According to WC, a neutral Ca-on-Ba antisite in Ba2CaAu3Sn4 in P-4m2 (30-atom cell) has a density of states within about 0.4 eV of the Fermi level of 0.507 states/eV per atom.
At the r2SCAN+rVV10 level, Zr substituting for Sc (Zr_Sc) (next to 5 Cl and 1 Co) in rhombohedral Sc7CoCl12 in R-3 (site fraction 1/14) (remark: doubtful: it includes the strain energy of another functional's geometry) shows a substitution energy of 0.76 eV.
According to DFT-r2SCAN, In substituting for Bi (In_Bi) in a sheet of Pd5BiSe2 (site fraction 1/4) has a lattice constant a of 4.115 Å, a height between the outermost atoms of 6.770 Å, a mean distance from the doped site to its 12 nearest neighbours of 2.844 Å and a change in area per atom of -2.862 %.
According to DFT-r2SCAN, triclinic Pd4AlGaS6 in P1 has a mean distance from Al to its 4 nearest neighbours of 2.287 Å.
At the DFT-r2SCAN level, the (11-20) surface of BaSrPt in P3m1 (4.4 Å film) shows an ionization energy of 2.37 eV.
According to DFT-r2SCAN, Ca3In2As4 in C2/m has a volume of 28.1 Å³/atom.
At the vdW-DF3-opt2 level, Hg substituting for Au (Hg_Au) (next to 4 Ag and 8 Au) in tetragonal Au5Ag4 in I4/mmm (site fraction 1/15) (remark: doubtful: it includes the strain energy of another functional's geometry) shows a substitution energy of 0.30 eV.
According to N12, a (010)-oriented film of HfCo6Zn5 (approx. thickness: 12 Å, orientation: {110} (parent cubic basis)) has a density of states within about 0.2 eV of the Fermi level of 1.103 states/eV per atom.
According to MS1, the (11-20) face of rhombohedral Hg4ZnSe2Te3 in R3m (8.9 Å thick film) has an electron affinity of 4.29 eV.
According to DFT-PBEsol, rhombohedral Cr2AlC in R3m has a calculated band gap of 0.00 eV. In experiments on Cr2AlC (MAX phase, P63/mmc), the band gap is 0 eV (a metal, no gap).
According to DFT-PBEsol, the (0 0 1) face of monoclinic RuAsSe in P2_1/c (8.5 Å thick film) has a surface energy of 1.04 J/m2.
At the HISS+SOC level, the (1 1 0) face of monoclinic YAgSnTe3 in P2_1/m (7.6 Å thick film) shows a calculated band gap of 1.63 eV.